| compound | system | functional | remark | result |
|---|---|---|---|---|
| Si(100)-(2×1), with one H on each dimer atom | band of the Si-H stretch of SiH bonded to three Si (one mode per cell) at the reacting site after the step Si-H* + HfBr4 → Si-HfBr3* + HBr, 1.2 nm² cell | GGA-PBEsol | not checked against measurements; the product may have lower forms; rough, from few k-points | IR intensity per cell summed over both in-plane directions 24 km/mol |
| SiO2 (amorphous, surface OH: 4.1 nm⁻²) | band of the Si-H stretch of SiH3 bonded to O (the higher in wavenumber of 2 such; one mode per cell) at the reacting site before the step O-H* + O-SiH3* → (O)2SiH2* + H2 (earlier: SiH3(NiPr2) binds at O-H and loses NiPr2 as HNiPr2), supercell cross-section 1.5 nm² | r2SCAN+rVV10 | not checked against measurements; one small patch, and a learned potential made the glass | IR band intensity per simulation cell (electric field along the surface normal) 3.9 km/mol |
| a-Si3N4 with NH2 and NH surface densities of 4.3 and 4.3 nm⁻² | band of the symmetric N-H stretch of hydrogen-bonded NH2 bonded to Si (mixed with the antisymmetric N-H stretch of weakly hydrogen-bonded NH2 bonded to Si; one mode per cell), supercell cross-section 1.2 nm² | GGA-PBEsol | not checked against measurements; one small patch, and a learned potential made the glass; rough, from few k-points | IR intensity per cell summed over both in-plane directions 160 km/mol |
| diamond (111) slab with every top-layer C capped by a single H | band of the bend of CH bonded to three C (mixed with the motion of the slab's own bonds; 8 modes per cell) at the reacting site before the step C-H* + SiMe3(NMe2) → C-SiMe3* + HNMe2, supercell cross-section 0.9 nm² | r2SCAN+rVV10 | not checked against measurements | IR band intensity per simulation cell (electric field along the surface normal) 0.0 km/mol |